compound; symmetry; case; functional; remark; ⁹¹Zr dipolar hyperfine term T (A∥ = a_iso + 2T) [MHz]
HfZrO4; Pc; W on Hf's site next to a vacancy of O, polar orthorhombic phase, Hf and Zr in alternate (001) planes, charge +3, spin 1/2, on the O site with 2 Hf and 2 Zr at a mean 2.19 Å, about C1 symmetry, nucleus: Zr with 7 O at 2.03 to 2.32 Å, 3.4 Å from the atom with the most spin; HSE06; "hardly checked against measurements for such a metal; the isotropic part lacks core polarization"; -1.48
monoclinic zirconium oxide; -; complex formed by a niobium-for-zirconium substitution and a scandium-for-zirconium substitution, charge +1, spin 1/2, about C1 symmetry, nucleus: Zr with 7 O at 2.04 to 2.27 Å, 2.18 Å from the atom with the most spin; HSE06; "a lower, rearranged state exists; the isotropic part lacks core polarization"; 0.50